Simulation summary

When Na on Mg's site next to a vacancy of O in MgO (Fm-3m) (charge 0, spin 1/2, about C4v symmetry, nucleus: Mg with 5 O at 2.03 to 2.09 Å, with the most spin) is calculated with r²SCAN on HSE06 geometries (remark: the isotropic part lacks core polarization), the ²⁵Mg Fermi contact term a_iso is -15.1 MHz and the anisotropic ²⁵Mg hyperfine coupling constant b (A∥ = a + 2b) is -1.84 MHz.